Simulation summary

With DFT (LDA), we obtain for TaPt2S4Se2 (space group P-3m1) a calculated bandgap energy of 0.00 eV.